Computed values

[HSE06 ΔSCF on r2SCAN geometries] amorphous In-Ga-O with In:Ga = 3:1, In atom (neighbours O at 2.07, 2.09, 2.11 and 2.12 Å; nearest metal In at 3.11 Å; 2.48 Å from the defect) at an O vacancy (charge +2; the missing O was bonded to 3 In; nearest metals In at 2.5 Å, In at 2.6 Å, In at 2.9 Å, Ga at 3.1 Å and In at 3.2 Å) (remark: not checked against measurements; a learned potential made the glass; includes a lasting rearrangement of the glass; without the cell's charged background, about 0.2 eV higher per unit of positive charge): ΔBE(In 3d) relative to the In mean in the defect-free film = 0.80 eV
[HSE06 ΔSCF on r2SCAN geometries] amorphous In-Zn-O with In:Zn = 5:1, In atom (neighbours O at 2.06, 2.18 and 2.18 Å; H at 1.71 Å; nearest metal In at 3.39 Å; 1.71 Å from the defect) at interstitial H (charge -1; as H on metal; nearest metals In at 1.7 Å, In at 2.5 Å, In at 3.1 Å, In at 3.3 Å and In at 3.4 Å) (remark: not checked against measurements; a learned potential made the glass; usually not the lowest form at this charge; includes a lasting rearrangement of the glass; without the cell's charged background, about 0.2 eV higher per unit of positive charge): ΔBE(In 3d) relative to the In mean in the defect-free film = -0.07 eV